At the one-shot HSE06 on r2SCAN+rVV10 orbitals and geometries level, an unsupported 6-cation-layer (100) slab cleaved from ferroelectric o-HfO₂ (Pca21) (spontaneous polarization along c, 1×2 cell, bare surfaces, co-doped with 1 Ta (on Hf) and 1 N (on O) per 51 Å², dopants in the outermost cation plane) (remark: not checked against measurements) shows an E_sol relative to monoclinic TaON (taken up) and monoclinic HfO₂ (given off) of -0.180 eV per Ta.

At the r2SCAN on HSE06 geometries level, the complex formed by interstitial N and a Fe-for-Ga substitution in wurtzite GaN in P6₃mc (charge -1, spin 3/2, about Cs symmetry, nucleus: Ga with 4 N at 1.92 to 1.96 Å, 3.06 Å from the atom with the most spin, mean of 2 alike) shows a nuclear quadrupole coupling constant (NQCC) of gallium-69 of -10.8 MHz and a net unpaired spin inside the atomic Voronoi polyhedron of 0.006 electrons.